Calculated properties

## trigonal Sr9Sb3N2 (space group P-3m1, trigonal)
r2SCAN+rVV10 results
average QTAIM charge of Sr: 1.27 e
average QTAIM charge of Sb: -2.20 e
average QTAIM charge of N: -2.00 e

## tetragonal Rh5Zn4Al (space group P4/mmm, tetragonal)
DFT-r2SCAN results
average QTAIM charge of Rh: -0.79 e
average QTAIM charge of Zn: 0.46 e
average QTAIM charge of Al: 2.09 e

## V3FeRu2 (space group Cmmm)
DFT-r2SCAN results
average QTAIM charge of V: 1.00 e
average QTAIM charge of Fe: -0.53 e
average QTAIM charge of Ru: -1.23 e

## Pt4AuZn5 (space group P4/mmm)
DFT-r2SCAN results
average QTAIM charge of Pt: -0.69 e
average QTAIM charge of Au: -0.51 e
average QTAIM charge of Zn: 0.65 e